Calculated properties

(-111)-oriented hydroxylated monoclinic HfO<sub>2</sub> with 2.3 terminal OH per nm² and 2.3 bridging OH per nm², recoil ejection of H from the surface, kick along the outward normal to the H atom, which has 1 H-O bond to the surface and is outermost, 1.31 nm² cell at 0 K, one trajectory after a recoil of 5.892 eV / r²SCAN molecular dynamics / increase in potential energy at t = 1.69 fs: 1.75 eV / increase in potential energy at t = 3.93 fs: 3.93 eV / increase in potential energy at t = 8.69 fs: 5.02 eV / increase in potential energy at t = 16.61 fs: 5.17 eV / increase in potential energy at t = 24.5 fs: 5.19 eV
Si(110), with one H on each top Si atom, then modified (added H: 9.6 per nm²), recoil ejection of SiH3 from the surface, kick along the outward normal to the group SiH3 as a whole, which has 1 Si-Si bond to the surface and whose Si lies 2.44 Å below the highest atom, 1.25 nm² cell at 0 K, one trajectory after a recoil of 8.292 eV / r²SCAN molecular dynamics / increase in potential energy at t = 118.01 fs: 3.22 eV / increase in potential energy at t = 131.8 fs: 3.36 eV